At the DFT (PBEsol) level, Ta4Ru3RhGa2Al2 (space group No. 44) (remark: doubtful: it relaxed to a cell whose proportions differ from the given one's by over 8%) shows a density of states within about 0.4 eV of the Fermi level of 0.492 states/eV per atom, a shear modulus (Hill average) of 69.40 GPa, a Young's modulus (Hill average) of 188.4 GPa, a highest zone-centre vibration of the computed cell of 356.4 cm⁻¹, an energy of mixing from Ta2Rh2GaAl and Ta2Ru2GaAl in the P-6m2 structure of -10.61 meV/atom and a Poisson's ratio (Hill average) of 0.357.

According to r2SCAN+D4+SOC, the (10-10) surface of CsIBr2 (space group R-3m) (7.4 Å film) (remark: doubtful: it includes the strain energy of another functional's geometry) has a surface energy of 0.14 J/m2.